DFT results

r²SCAN predicts that the 193Ir nuclear gamma resonance (NGR) spectrum of Ca2ZrIr3 [P63/mmc, #194] has a δIS (Ir, rel. to Ir metal) of 1.37 mm/s.
r²SCAN gives the 193Ir nuclear gamma resonance (NGR) spectrum of YRuIrP2 [I-4m2, #119] a δIS (Ir, rel. to Ir metal) of -0.68 mm/s.
r²SCAN predicts that the 193Ir nuclear gamma resonance (NGR) spectrum of ScIr2Al [Fm-3m, #225] has a δIS (Ir, rel. to Ir metal) of -0.06 mm/s and a Mössbauer quadrupole splitting of iridium of 0.00 mm/s.
r²SCAN predicts that the 193Ir Mössbauer spectrum of Zr3NiIr2GaAl2 [Amm2] has a δIS (Ir, rel. to Ir metal) of 1.87 mm/s.
r²SCAN gives the 193Ir nuclear gamma resonance (NGR) spectrum of NaBaIrF6 [P312, #149] a δIS (Ir, rel. to Ir metal) of -3.14 mm/s.
r²SCAN gives the 193Ir nuclear gamma resonance (NGR) spectrum of Ni2RuIr [Cm, #8] a δIS (Ir, rel. to Ir metal) of 1.07 mm/s.
r²SCAN predicts that the 193Ir nuclear gamma resonance (NGR) spectrum of CeIrAl [Pnma, #62] has a δIS (Ir, rel. to Ir metal) of 1.76 mm/s.
r²SCAN gives the 193Ir Mössbauer spectrum of Ir2AuB2 [I4/mmm] a δIS (Ir, rel. to Ir metal) of -0.01 mm/s.
r²SCAN gives the 193Ir nuclear gamma resonance (NGR) spectrum of Y2Ir2Ag [Immm, #71] a δIS (Ir, rel. to Ir metal) of 1.73 mm/s.
r²SCAN predicts that the 193Ir nuclear gamma resonance (NGR) spectrum of Sr2IrC [I-42d, #122] has a δIS (Ir, rel. to Ir metal) of 2.02 mm/s.
r²SCAN predicts that the 193Ir nuclear gamma resonance (NGR) spectrum of Na2CuIrF7 [Imma, #74] has a δIS (Ir, rel. to Ir metal) of -2.79 mm/s.
r²SCAN predicts that the 193Ir nuclear gamma resonance (NGR) spectrum of Ti3Ir2Pt [Cmmm, #65] has a δIS (Ir, rel. to Ir metal) of 1.21 mm/s.